Simulation summary

r2SCAN run on Li4Br3F (space group Pmn21) finished: formation energy relative to the convex hull = 48 meV atom⁻¹, cohesive energy = 3.45 eV per atom, calculated density = 2.93 g/cm^3
r2SCAN run on Gd3Si2O6Cl5 (space group C2/m, #12) finished: formation energy relative to the convex hull = 2 meV atom⁻¹, cohesive energy = 5.86 eV per atom, calculated density = 4.16 g/cm^3